{"compound": "hexagonal Lu5NiPb3", "space_group": "P63/mcm, no. 193", "method": "r2SCAN", "E_f [eV per atom]": -0.6}